Calculated properties

compound & space group & theory & result & measured \\
\hline
LiCuAsP3 & Pc & r2SCAN+rVV10 & D_calc 3.78 g cm⁻³; energy above the lowest-energy combination of other phases 43 meV/atom; atomization energy per atom 3.50 eV/atom & - \\
As2Te & P-3m1 & r2SCAN+D4 & D_calc 6.12 g cm⁻³; energy above the lowest-energy combination of other phases 53 meV/atom; electronic DOS g(EF) 0.05 per eV per atom & - \\
InTe & P63/mmc & r2SCAN+rVV10 & D_calc 5.58 g cm⁻³; energy above the lowest-energy combination of other phases -40 meV/atom; atomization energy per atom 2.99 eV/atom & InTe (I4/mcm): density = 6.29 g/cm³ (298 K) \\
Zr6TiN6H2 & R-3m & r²SCAN & D_calc 6.80 g cm⁻³; energy above the lowest-energy combination of other phases 33 meV/atom; electronic DOS g(EF) 0.20 per eV per atom & - \\
wolframite InTaO4 & P2/c & r²SCAN & D_calc 8.23 g cm⁻³; energy above the lowest-energy combination of other phases -58 meV/atom; atomization energy per atom 6.25 eV/atom & - \\
Ba3AgGaTe5 & Pnma & r2SCAN+rVV10 & D_calc 5.75 g cm⁻³; energy above the lowest-energy combination of other phases 65 meV/atom; atomization energy per atom 3.88 eV/atom & - \\
Li4C4Bi & P-3m1 & r²SCAN & D_calc 3.71 g cm⁻³; atomization energy per atom 4.56 eV/atom; electronic DOS g(EF) 0.233 per eV per atom & - \\
Tc6GeSi & P4/mmm & GGA-PBEsol & D_calc 10.49 g cm⁻³; energy above the lowest-energy combination of other phases 68 meV/atom; electronic DOS g(EF) 0.73 per eV per atom & - \\